DFT results

| Crystal | Space group | Case | Functional | Remark | Result |
|---|---|---|---|---|---|
| La₄In₃ | R3̄ | (101̄0)-oriented surface, slab thickness = 8.4 Å | BEEF-vdW | - | DOS within ~0.2 eV of E_F 1.113 states/eV per atom |
| Fe₂PtPd | P4/mmm | (110)-oriented surface, slab thickness = 3.8 Å | PBEsol | doubtful | DOS within ~0.2 eV of E_F 1.066 states/eV per atom |
| Li₂CuSn₂ | - | (001) thin film, t ≈ 10 Å, outermost Li atoms replaced with In | PBEsol | doubtful | DOS within ~0.2 eV of E_F 0.427 states/eV per atom |
| Co₃Zn | R3̄m | (112̄0)-oriented surface, slab thickness = 5.0 Å | HSE06 | - | DOS within ~0.2 eV of E_F 0.208 states/eV per atom; spin polarization near E_F 32.78 %; largest local spin magnetic moment μ_spin 2.229 μ_B |
| W6Mo | I4/mmm | (001) surface, 11.0 Å film | WC | - | DOS within ~0.2 eV of E_F 0.824 states/eV per atom |
| Ti₇Rh | Immm | (100)-oriented surface, slab thickness = 4.6 Å | PBEsol | - | DOS within ~0.2 eV of E_F 1.842 states/eV per atom |
| Ag4Cu | P4/mmm | (101) surface, 8.4 Å film | r2SCAN | - | DOS within ~0.2 eV of E_F 0.310 states/eV per atom |
| MgTi₂Ga₂ | P4/mbm | (100)-oriented surface, slab thickness = 10.4 Å | EV93 | - | DOS within ~0.2 eV of E_F 0.889 states/eV per atom |
| PdAuCuSn₂ | P3m1 | - | PBEsol | - | DOS within ~0.2 eV of E_F 0.322 states/eV per atom; G_H 22.16 GPa; E_VRH 62.41 GPa; elastic modulus C11 142.1 GPa; elastic modulus C12 114.2 GPa; elastic modulus C13 79.90 GPa |
| MnFe3Co2 | Cmmm | - | r2SCAN | - | DOS within ~0.2 eV of E_F 0.518 states/eV per atom; spin polarization near E_F -43.67 %; largest local spin magnetic moment μ_spin 3.243 μ_B |
| AuAl₈ | I4/mmm | (110)-oriented surface, slab thickness = 12.0 Å | r2SCAN | doubtful | DOS within ~0.2 eV of E_F 0.361 states/eV per atom |
| Hf₆GaP₂ | P6̄2m | - | r2SCAN+SOC | - | DOS within ~0.2 eV of E_F 0.254 states/eV per atom |
| TaWN₂ | P3m1 | (112̄0)-oriented surface, slab thickness = 4.5 Å | HSE03 | doubtful: the cells may differ in a second way, such as a distortion that only some of them made, so their differences needn't come from the stated change | DOS within ~0.2 eV of E_F 0.212 states/eV per atom |
| RhPtGe₂ | Pmn2₁ | (010)-oriented surface, slab thickness = 11.1 Å | rev-vdW-DF2 | - | DOS within ~0.2 eV of E_F 0.557 states/eV per atom |
| ZrCo₄Ge₆ | I4̄2m | (100)-oriented surface, slab thickness = 9.2 Å | LDA | - | DOS within ~0.2 eV of E_F 0.688 states/eV per atom |
| Co₂Ni₃ | I4/mmm | (001)-oriented surface, slab thickness = 17.5 Å | r2SCAN+rVV10 | - | DOS within ~0.2 eV of E_F 0.863 states/eV per atom; spin polarization near E_F -64.85 %; largest local spin magnetic moment μ_spin 2.006 μ_B |
| Ca₅LaN₄ | C2/m | - | HSEsol | - | DOS within ~0.2 eV of E_F 0.128 states/eV per atom |
| Pd₅Ag | - | (010) thin film, t ≈ 12 Å, outermost Pd atoms replaced with Ni | r2SCAN | - | DOS within ~0.2 eV of E_F 0.783 states/eV per atom; spin polarization near E_F -43.26 %; largest local spin magnetic moment μ_spin 1.114 μ_B |
| MgAg₂Cu | Fm3̄m | (110)-oriented surface, slab thickness = 6.7 Å | PBEsol | doubtful | DOS within ~0.2 eV of E_F 0.414 states/eV per atom |
| CoPt4 | - | (10-11) film, about 7 Å thick ({733} on the underlying cubic axes) | PBEsol | - | DOS within ~0.2 eV of E_F 1.484 states/eV per atom; spin polarization near E_F -17.08 %; largest local spin magnetic moment μ_spin 2.006 μ_B |
| L12 Pt3Ag | Pm-3m | - | HSEsol | - | DOS within ~0.2 eV of E_F 0.661 states/eV per atom |
| ZrIn₃ | - | (100) thin film, t ≈ 11 Å, outermost In atoms replaced with Mg | r2SCAN | - | DOS within ~0.2 eV of E_F 0.817 states/eV per atom |
| Zr₂NbRh | P4/mmm | (110)-oriented surface, slab thickness = 4.7 Å | r2SCAN+SOC | - | DOS within ~0.2 eV of E_F 1.112 states/eV per atom |
| Hf₂Zr₂C₃ | P1̄ | (001)-oriented surface, slab thickness = 5.6 Å | HSE06 | - | DOS within ~0.2 eV of E_F 0.480 states/eV per atom |
| HfZrMoZn | F4̄3m | (110)-oriented surface, slab thickness = 9.3 Å | HSE06 | - | DOS within ~0.2 eV of E_F 0.655 states/eV per atom |
| Sc₆Sb₃AsSe₂ | C2/m | (010)-oriented surface, slab thickness = 11.8 Å | r2SCAN | - | DOS within ~0.2 eV of E_F 0.504 states/eV per atom |
| ZrV₂B₂ | I4/mmm | (100)-oriented surface, slab thickness = 5.1 Å | r2SCAN | - | DOS within ~0.2 eV of E_F 0.617 states/eV per atom; spin polarization near E_F -13.95 %; largest local spin magnetic moment μ_spin 1.237 μ_B |
| IrRh₂ | I4₁/amd | (001)-oriented surface, slab thickness = 17.1 Å | PBEsol | - | DOS within ~0.2 eV of E_F 1.304 states/eV per atom |
| MgY₅Sc₄ | P4/mmm | (110)-oriented surface, slab thickness = 4.9 Å | WC | - | DOS within ~0.2 eV of E_F 2.292 states/eV per atom |
| AgZn4 | I4/m | (110) surface, 13.0 Å film | r2SCAN+D3(BJ)-ATM | - | DOS within ~0.2 eV of E_F 0.308 states/eV per atom |
| SrGa₂Al | Pnma | (001)-oriented surface, slab thickness = 17.2 Å | WC | - | DOS within ~0.2 eV of E_F 0.329 states/eV per atom |
| WMoC₂ | Imm2 | (100)-oriented surface, slab thickness = 7.2 Å | PBEsol | doubtful | DOS within ~0.2 eV of E_F 0.399 states/eV per atom |